InAl5Sb6 (Pm), Ge substituting for Sb (site 6 of 6), 1 in 12
functional: PBEsol
substitution energy E_sub: 0.8 eV

Mn₂Pd₃Au₆ (C2/m)
functional: PBEsol
Au–neighbour distance averaged over the 12 closest atoms: 2.815 Å

Fr2Tl3I5 (C2/m), (010) surface, 5.1 Å film
functional: r2SCAN+D3(BJ)-ATM
E_vac − E_VBM: 5.3 eV

NbNi (P4/mmm), (110) surface, 7.6 Å film
functional: optB88-vdW
remark: doubtful: it includes the strain energy of another functional's geometry
γ_surf: 2.4 J m⁻²

TiMoSe4, sheet
functional: PBEsol
electron work function: 5.6 eV

CaHCl₂ (P1̄), Te-for-Cl substitution (TeCl) (site 1 of 2), 1 out of 20
functional: HSE06
calculated widest band gap in the vicinity of the Fermi level: 3.571 eV
calculated electronic gap between occupied and empty levels: 1.453 eV
net spin magnetization integrated over the cell: 1 μ_B

L12 FePt3 (Pm-3m), Rh substituting for Fe, 1 in 8
functional: r²SCAN
remark: not the ground state; doubtful
D(E) averaged from about 0.4 eV below to about 0.4 eV above EF: 0.830 states/eV per atom
spin polarisation near the Fermi level: -19.83 %
net spin magnetization integrated over the cell: 32.11 μ_B
largest on-site spin moment: 3.602 μ_B

LaCoN₃(010) slab (C2/m), 4.0-Å-thick slab
functional: HSE06
E_vac − E_VBM: 3.7 eV

Ta₅Si₃ (Fmmm), Ag-for-Ta substitution (AgTa) (11-fold site), 1 out of 20
functional: WC
remark: doubtful: it includes the strain energy of another functional's geometry
substitution energy E_sub: 2.5 eV

Zn₆SeTe₅ (Pmm2)
functional: DD-RSH-CAM
calculated widest band gap in the vicinity of the Fermi level: 2.338 eV
calculated electronic gap between occupied and empty levels: 2.338 eV

LaYAgCu(110) slab (F4̄3m), 12.7-Å-thick slab
functional: WC
remark: doubtful: it includes the strain energy of another functional's geometry
γ_surf: 1.0 J m⁻²

HfZr₂MoC₄ (C2/m)
functional: PET-OMat-S (machine-learned potential)
remark: without LO-TO splitting
highest-frequency Γ mode without LO–TO splitting: 675 cm^-1

YSc4In3N8 (C2/m), C substituting for N (next to 2 In, 2 Sc and 2 Y), 1 in 16
functional: r²SCAN
substitution energy E_sub: 3.8 eV

Pb₄GeTe₅ (I4)
functional: LDA
conduction-band effective mass: 0.28 m₀

Y₄AgZn(110) slab (P4/mmm), 10.0-Å-thick slab
functional: HLE17
D(E) averaged from about 0.2 eV below to about 0.2 eV above EF: 1.307 states/eV per atom

SrAgCrSe₃ (P2₁/m), Pb-for-Ag substitution (PbAg), 1 out of 4
functional: PBEsol
net spin magnetization integrated over the cell: 13 μ_B
largest on-site spin moment: 3.180 μ_B

CoNiGe4 (Fmmm), neutral Ni vacancy, 24-atom cell, from the pure elements
functional: PBEsol
ΔEf: 1.0 eV

SbTeBr (P3m1), freestanding sheet, 1 ML
functional: N12
remark: doubtful
E_vac − E_CBM: 4.7 eV

BaLuAgS3 (Cmcm)
functional: r²SCAN
median photon energy hν for optical transitions: 6.035 eV

MgScHfFe(110) slab (P4mm), 4.3-Å-thick slab
functional: HSE06
remark: doubtful: it includes the strain energy of another functional's geometry
γ_surf: 1.5 J m⁻²

ZrTaW₂C₄(010) slab (P2₁/m), 6.2-Å-thick slab
functional: PET-OMAD-S (machine-learned potential)
γ_surf: 3.0 J m⁻²

BiSbWO₆ (Cm)
functional: r²SCAN
reciprocal of the direction-averaged inverse hole effective mass: 3.617 m₀

Y2SiS (I41/amd), (001) surface, 11.3 Å film
functional: r2SCAN+SOC
γ_surf: 0.8 J m⁻²

Y₃Pd₂Sn₃ (P6̄2m)
functional: r²SCAN
formation energy per atom: -0.9 eV/atom